Computed values

- RhGa<sub>3</sub> (space group P4<sub>2</sub>/mnm): DFT-r2SCAN E<sub>coh</sub> 3.92 eV per atom
- NaBa<sub>4</sub>Sb<sub>3</sub>O<sub>12</sub> (space group Im-3m): DFT-PBEsol formation energy from the elements -2.21 eV per atom
- cubic VN: r2SCAN0 site-resolved spin magnetic moment of V 1.43 μB
- dolomite CaMg(CO<sub>3</sub>)<sub>2</sub>: DFT-r2SCAN calculated VBM–CBM gap 5.83 eV
- phenakite-type Li<sub>2</sub>MoO<sub>4</sub>: r2SCAN+rVV10 formation energy from the elements -2.33 eV per atom; vs experiment: formation enthalpy -1521 kJ/mol (hexagonal)
- α-CsCl (space group Pm-3m): vdW-DF-cx isotropic shear modulus 12.0 GPa, polycrystalline elastic modulus E 29.5 GPa, ν (polycrystalline) 0.231, elastic stiffness constant C<sub>11</sub> 37.6 GPa, elastic stiffness constant C<sub>12</sub> 8.6 GPa, elastic stiffness constant C<sub>13</sub> 8.6 GPa; vs experiment: shear modulus 10.14 GPa (CsCl type, 286 K, Hill average from single-crystal constants, ultrasonic pulse), Young's modulus 25 GPa (cubic, 293 K, polycrystal average from single-crystal data), Poisson's ratio 0.27 (cubic, 293 K, polycrystal average from single-crystal data), C11 36.44 GPa (single crystal, 298 K), C12 9.2 GPa (single crystal, 293 K, ultrasonic)
- chalcopyrite CuGaS<sub>2</sub>, using the r²SCAN-relaxed structure: TASK calculated direct gap E<sub>g</sub>^dir 1.90 eV; vs experiment: band gap 2.44 eV (chalcopyrite)
- MnAl<sub>2</sub>O<sub>4</sub> spinel: revPBE+D3 (remark: D3 may have made this false; in its own antiferromagnetic order) magnetic moment per atom 0.00 Bohr magnetons per atom